First-principles data

## MoSeTe (P3m1, no. 156), (0001)-plane biaxial strain: +0.75%
PBE+D3(BJ) results
atomic volume: 22 Å³ per atom

## NiMn<sub>3</sub>N (P4/mmm, no. 123)
DFT-PBE results
electronic density of states near the Fermi level (within about 0.2 eV): 0.831 states/eV per atom
spin polarization near the Fermi level: 57.25 %
maximum local spin moment: 3.014 Bohr magnetons

## ST12 Ge, uniaxially strained by +1.5% along [110]
SCAN results
computed E<sub>g</sub>: 0.3 eV

## HfZrO4 (Pc), +1.6% biaxial strain in the (001) plane, other dimensions held
DFT-r2SCAN results
harmonic mean of the directional hole effective masses: 1.741 mₑ
elastic strain energy: 8.912 meV atom⁻¹
mean in-plane stress σ<sub>∥</sub> (positive = tensile): 8.302 GPa

## ordered GeS<sub>0.5</sub>Te<sub>0.5</sub> (Cm, no. 8), uniaxially strained by -1.2% along [100]
rev-vdW-DF2 results
elastic strain energy: 0.380 meV atom⁻¹
σ (uniaxial, tension positive): -0.412 GPa

## Zn<sub>2</sub>MgO<sub>3</sub> (Cm, no. 8), (100)-plane biaxial strain: +3.6%
DFT-PBEsol results
harmonic mean of the directional hole effective masses: 0.637 mₑ
elastic strain energy: 16.83 meV atom⁻¹
mean in-plane stress σ<sub>∥</sub> (positive = tensile): 6.448 GPa

## CoPtCu2 (Cmmm)
EAM (force field) results
compression modulus: 172 GPa

## Co<sub>2</sub>CSe (Pmn2<sub>1</sub>, no. 31)
revPBE results
computed E<sub>g</sub>: 0.0 eV

## InAlAsSb (R3m), -1.5% uniaxial strain along [0001]
DFT-PBE results
elastic strain energy: 1.749 meV atom⁻¹
σ (uniaxial, tension positive): -1.251 GPa

## Al<sub>3</sub>GaMg<sub>2</sub>O<sub>8</sub> (Cm, no. 8), uniaxially strained by +1.5% along [010]
PBEsol+D3 results
computed E<sub>g</sub>: 3.3 eV

## zinc-blende HfC (F-43m)
PET-OMAD-S (machine-learned potential) results
atomic volume: 16 Å³ per atom

## AlInO<sub>3</sub> (I4/mcm, no. 140)
SCAN results
atomic volume: 10 Å³ per atom

## AlCuPt (P3m1, no. 156)
r2SCAN+rVV10 results
computed E<sub>g</sub>: 0.0 eV

## ordered MgS<sub>0.8</sub>Te<sub>0.2</sub> (I-4m2, no. 119)
DFT-PBEsol results
atomic volume: 24 Å³ per atom

## AgCs<sub>2</sub>SbI<sub>6</sub> (P4/mmm, no. 123), uniaxially strained by -2.25% along [110]
DFT-PBE results
elastic strain energy: 1.379 meV atom⁻¹
σ (uniaxial, tension positive): -0.433 GPa

## Ca2SnSb (Amm2), +2.4% biaxial strain in the (010) plane
DFT (LDA) results
remark: doubtful
elastic strain energy: 8.030 meV atom⁻¹

## Ga<sub>2</sub>NAs (P3m1, no. 156), (0001)-plane biaxial strain: -1.2%
DFT-PBEsol results
electronic density of states near the Fermi level (within about 0.2 eV): 0.143 states/eV per atom
elastic strain energy: 3.110 meV atom⁻¹
mean in-plane stress σ<sub>∥</sub> (positive = tensile): -2.465 GPa

## NaAg4Sb2 (R-3m)
DFT-r2SCAN results
atomic volume: 23 Å³ per atom

## HfN (P6<sub>3</sub>/mmc, no. 194), (0001)-plane biaxial strain: -3%, cell clamped out of plane
PET-MAD-S 1.6 (machine-learned potential) results
min. optical phonon freq. at Γ (imag. as negative): 148.1 1/cm

## GaNb<sub>2</sub>C MAX phase
DFT-r2SCAN results
elastic tensor component C<sub>33</sub>: 293.5 GPa
elastic tensor component C<sub>44</sub>: 143.2 GPa

## Pt2NiAg2Cu7 (Pmm2)
DFT (LDA) results
a-axis lattice constant: 3.647 Å
b-axis length: 3.686 Å
cell parameter along the c axis: 11.06 Å
density ρ: 12.39 g/cc
average nearest-neighbor distance: 2.555 Å

## GeSe, two-dimensional (2D) nanosheet, uniaxial strain ε<sub>xx</sub> = +1.5%, x ∥ shortest lattice vector
HSE06@PBE results
computed E<sub>g</sub>: 1.3 eV

## CuCoC<sub>2</sub> (Amm2, no. 38)
DFT-r2SCAN results
electronic density of states near the Fermi level (within about 0.2 eV): 0.466 states/eV per atom
average Fermi velocity: 2.437 10⁵ m/s
spin polarization near the Fermi level: -23.76 %
maximum local spin moment: 1.698 Bohr magnetons

## LaCrO3 (P63/mmc)
SevenNet-0 (machine-learned potential) results
Voigt–Reuss–Hill shear modulus: 43.29 GPa
Hill Young's modulus E<sub>H</sub>: 117.4 GPa
energy per atom referenced to the Pm-3m structure: 137.8 meV atom⁻¹

## AlIn<sub>2</sub>P<sub>2</sub>As (Imm2, no. 44), uniaxially strained by -3% along [010]
MACE-MPA-0 (machine-learned potential) results
elastic strain energy: 6.241 meV atom⁻¹
σ (uniaxial, tension positive): -2.663 GPa

## PdCoGe2 (Pmn21)
DFT-PBE results
computed E<sub>g</sub>: 0.0 eV

## PbSiAs<sub>2</sub> (R3m, no. 160)
DFT-r2SCAN results
remark: doubtful: it includes the strain energy of another functional's geometry
E<sub>f</sub>: 0.0 eV per atom

## K2Sr8Si3S5 (Fmm2), at 1 GPa
DFT-r2SCAN results
atomic volume: 29 Å³ per atom

## Pb4SnS3Te2 (I4mm)
SevenNet-0 (machine-learned potential) results
atomic volume: 30 Å³ per atom

## bulk Janus 3R-MoSSe, uniaxially strained by +1% along [11-20]
GFN1-xTB (tight binding) results
computed smallest direct gap: 1.280 eV

## W3MoO12 (Cm), +2.4% uniaxial strain along [100]
DFT-r2SCAN results
computed smallest direct gap: 1.856 eV

## CrNbSe<sub>2</sub> (P-6m2, no. 187), (10-10)-plane biaxial strain: +2%
DFT-r2SCAN results
remark: not the ground state
electronic density of states near the Fermi level (within about 0.2 eV): 0.384 states/eV per atom
average Fermi velocity: 3.194 10⁵ m/s
spin polarization near the Fermi level: 31.90 %
maximum local spin moment: 3.931 Bohr magnetons